- InB₃AsPSb₂ [P1]: r²SCAN mean bond length at the As site for 3-fold coordination 2.151 angstrom